Computed values

ScF3(100) slab at its fivefold-coordinated site, ligand transfer F* + HCl → Cl* + HF, which hands Cl to a top Sc atom (originally bonded to 5 F), 1.62 nm² supercell / ωB97M-V//r2SCAN+rVV10 (remark: not checked against measurements) / reaction energy from the separated reactants to the separated products: -0.01 eV / reaction energy from the separated reactants to the adsorbed products, before desorption: -0.43 eV / desorption energy of the product molecule: 0.42 eV
SiH3CH3* → CH3* + SiH3* step on the Si-terminated PtSi(011) surface, indexed with b < a < c / optB88-vdW//rev-vdW-DF2 (remark: not checked against measurements) / surface reaction energy ΔE, each adsorbate in its own cell: -1.35 eV
amorphous WO3 with 4.1 × 10¹⁴ OH/cm² (model of W native oxide), reaction O-H* + butanal → O-(butanal·H)*, surface cell area 1.46 nm² / ωB97M-V//r2SCAN+rVV10 (remark: not checked against measurements; one patch of a glass that a learned potential made) / energy of the adsorbed products relative to the separated reactants: -0.69 eV
loss of one H atom from adsorbed AlHF to the surface, forming AlF* and H*, on Al-terminated RuAl(100) / r2SCAN+rVV10//rev-vdW-DF2 (remark: this method puts whole depositions too far uphill) / surface reaction energy ΔE, each adsorbate in its own cell: 0.84 eV
the reaction Hf(Cp)* + H* → Hf* + CpH* on Si-terminated HfSi(210) (axes b < c < a) / rev-vdW-DF2 (remark: this method puts whole depositions too far uphill) / surface reaction energy ΔE, each adsorbate in its own cell: 2.15 eV
reaction Rh(acac)(CO)2* → Rh(CO)2* + acac* on Si-terminated MnP-type RhSi(011) (axes b < a < c), acac: acetylacetonate / optB88-vdW//rev-vdW-DF2 (remark: this method puts whole depositions too far uphill) / surface reaction energy ΔE, each adsorbate in its own cell: -0.85 eV
bare Ru(0001) surface, reaction Ru(EtCp)2 → C14H17Ru* + H* (by C-H scission; Ru(EtCp)2 = bis(ethylcyclopentadienyl)ruthenium), surface cell area 1.01 nm² / optB88-vdW//r2SCAN+rVV10 (remark: not checked against measurements) / reaction energy from the separated reactants to the adsorbed products, with the surface annealed: -2.28 eV
reaction Ru(tmm)(CO)3* → Ru(tmm)(CO)2* + CO* on Ru/Si-terminated CsCl-type RuSi(110), tmm: trimethylenemethane / optB88-vdW//rev-vdW-DF2 (remark: this method puts whole depositions too far uphill) / surface reaction energy ΔE, each adsorbate in its own cell: -2.23 eV
decomposition of surface-bound CN into carbon and N adatoms on Cu(111) / r2SCAN+rVV10//rev-vdW-DF2 (remark: not checked against measurements) / surface reaction energy ΔE, each adsorbate in its own cell: 3.15 eV
decomposition of chemisorbed or physisorbed CH3CH to surface-bound CH2CH and H on Al/Co-terminated CoAl(110) / r2SCAN+rVV10//rev-vdW-DF2 (remark: not checked against measurements; the slab's lower magnetic state isn't used) / surface reaction energy ΔE, each adsorbate in its own cell: -0.50 eV
decomposition of chemisorbed or physisorbed AlClI2 to surface-bound AlClI and I on Al/Sc-terminated Al3Sc(111) / optB88-vdW//rev-vdW-DF2 (remark: this method puts whole depositions too far uphill) / surface reaction energy ΔE, each adsorbate in its own cell: -0.10 eV
elementary step AlHI* + * → AlI* + H* on θ-CuAl2(001) with Al termination / r2SCAN+rVV10//rev-vdW-DF2 (remark: this method puts whole depositions too far uphill) / surface reaction energy ΔE, each adsorbate in its own cell: 0.34 eV